Crystal	Space group	System	Method	Result
TiMoS<sub>5</sub>	Pmn2<sub>1</sub>	pressure: 3 GPa	PBEsol	V/N 20.0 Å3/atom
HfV	P-6m2	-	PET-OMat-S (machine-learned potential)	ΔE<sub>f</sub> 0.38 eV per atom
WMoS<sub>2</sub>Te<sub>2</sub>	P-6m2	pressure: 2 GPa	r2SCAN+rVV10	lowest optical phonon frequency at Γ (imaginary shown as negative) 30.56 1/cm
Ga<sub>6</sub>AlP<sub>7</sub>	R3m	uniaxial strain ε = +2% along [11-20]	PET-OMat-S+D3(BJ) (machine-learned potential)	V/N 20.4 Å3/atom